Task: estimate the r2SCAN result for KNiPS4 (space group P42/mnm) (+3% biaxial strain in the (001) plane).
Answer: volume per atom 27.5 Å3/atom

Task: estimate the PBEsol result for Hf2VC3 (space group I4/mmm, tetragonal).
Answer: volume per atom 11.2 Å3/atom

Q: What does PBE give for a two-dimensional crystal of Mo2SSe3 (+4% uniaxial strain along a shortest lattice vector)?
A: The total energy per atom referenced to zero strain is 14.41 meV/atom and the uniaxial stress as force per unit width (positive for tension) is 3.628 N/m.

Task: estimate the PBE result for Ge3N4 (space group I-43d) (+1.5% biaxial strain in the (111) plane, other dimensions held).
Answer: hole effective mass (harmonic mean over directions) 1.484 m₀